Simulation summary

At the DFT (r2SCAN) level, Th6Mg23 (Fm-3m) shows an interband ε2 (3 eV) of 8.0 and an interband ε2 (5 eV) of 3.1.

According to DFT (r2SCAN), NaBa3Si23 (Pm-3n) has an interband ε2 (3 eV) of 19 and an interband ε2 (5 eV) of 12.

According to DFT (r2SCAN), CaAgTl (P-6m2) has an interband ε2 (3 eV) of 4.2 and an interband ε2 (5 eV) of 4.5.

According to DFT (r2SCAN), RhPt4Zn5 (P4/mmm) has an interband ε2 (0.5 eV) of 60, an interband ε2 (0.75 eV) of 37, an interband ε2 (1 eV) of 28, an interband ε2 (1.25 eV) of 24, an interband ε2 (1.5 eV) of 20 and an interband ε2 (2 eV) of 16.

According to DFT (r2SCAN), Y3Ni2In3 (P-62m) has an interband ε2 (3 eV) of 12 and an interband ε2 (5 eV) of 6.5.

According to DFT (r2SCAN), GaZrSe (I4/mmm) has an interband ε2 (3 eV) of 14 and an interband ε2 (5 eV) of 11.

At the DFT (r2SCAN) level, Ca2AgZn3Sn4 (P-4m2) shows an interband ε2 (0.5 eV) of 45, an interband ε2 (0.75 eV) of 19, an interband ε2 (1 eV) of 16, an interband ε2 (1.25 eV) of 15, an interband ε2 (1.5 eV) of 20 and an interband ε2 (2 eV) of 23.

At the r2SCAN+rVV10 level, TiSnS3 (P21/m) shows an interband ε2 (3 eV) of 9.3 and an interband ε2 (5 eV) of 11.

According to DFT (r2SCAN), Sc5Pt4Au (P4/mmm) has an interband ε2 (3 eV) of 3.2 and an interband ε2 (5 eV) of 17.

According to DFT (r2SCAN), Cu2Ag5Au5 (C2/m) has an interband ε2 (3 eV) of 5.5 and an interband ε2 (5 eV) of 4.3.

According to DFT (r2SCAN), ordered Hf1.5Zr0.5Pd (P4mm) has an interband ε2 (3 eV) of 16 and an interband ε2 (5 eV) of 12.

According to DFT (r2SCAN), La4InGe2 (I-42d) has an interband ε2 (0.5 eV) of 49, an interband ε2 (0.75 eV) of 35, an interband ε2 (1 eV) of 29, an interband ε2 (1.25 eV) of 23, an interband ε2 (1.5 eV) of 18 and an interband ε2 (2 eV) of 17.

At the DFT (r2SCAN) level, Au8Zn (Immm) shows an interband ε2 (0.5 eV) of 64, an interband ε2 (0.75 eV) of 20, an interband ε2 (1 eV) of 11, an interband ε2 (1.25 eV) of 6.8, an interband ε2 (1.5 eV) of 4.5 and an interband ε2 (2 eV) of 2.4.

At the r2SCAN+rVV10 level, ordered BaMg0.5Zn0.5Sb2 (I-4m2) shows an interband ε2 (3 eV) of 14 and an interband ε2 (5 eV) of 8.3.

According to DFT (r2SCAN), BaInGa3 (I4mm) has an interband ε2 (3 eV) of 17 and an interband ε2 (5 eV) of 4.7.

At the DFT (r2SCAN) level, Sc3Zn2Al4 (C2/m) shows an interband ε2 (0.5 eV) of 38, an interband ε2 (0.75 eV) of 31, an interband ε2 (1 eV) of 25, an interband ε2 (1.25 eV) of 23, an interband ε2 (1.5 eV) of 21 and an interband ε2 (2 eV) of 16.

At the DFT (r2SCAN) level, Y2Ni4CuSb3 (P-4m2) shows an interband ε2 (3 eV) of 10 and an interband ε2 (5 eV) of 7.5.

According to DFT (r2SCAN), Ti2MoGe (P4/mmm) has an interband ε2 (0.5 eV) of 43, an interband ε2 (0.75 eV) of 32, an interband ε2 (1 eV) of 34, an interband ε2 (1.25 eV) of 35, an interband ε2 (1.5 eV) of 27 and an interband ε2 (2 eV) of 29.

At the DFT (r2SCAN) level, L12 Cu3Al shows an interband ε2 (3 eV) of 12 and an interband ε2 (5 eV) of 6.8.

According to DFT (r2SCAN), Zn4In2Ga5 (C2/m) has an interband ε2 (3 eV) of 10 and an interband ε2 (5 eV) of 2.6.

At the DFT (r2SCAN) level, SrCaCuGeSi2 (Fmmm) shows an interband ε2 (0.5 eV) of 11, an interband ε2 (0.75 eV) of 13, an interband ε2 (1 eV) of 17, an interband ε2 (1.25 eV) of 9.0, an interband ε2 (1.5 eV) of 8.5 and an interband ε2 (2 eV) of 14.

At the DFT (r2SCAN) level, Ba2Ag6Zn3 (P-62m) shows an interband ε2 (3 eV) of 5.1 and an interband ε2 (5 eV) of 3.9.

According to DFT (r2SCAN), ScPd5B (P4/mmm) has an interband ε2 (0.5 eV) of 20, an interband ε2 (0.75 eV) of 20, an interband ε2 (1 eV) of 23, an interband ε2 (1.25 eV) of 26, an interband ε2 (1.5 eV) of 20 and an interband ε2 (2 eV) of 18.

At the r2SCAN+rVV10 level, Sn2Se3 (R-3c) shows an interband ε2 (3 eV) of 9.6 and an interband ε2 (5 eV) of 9.4.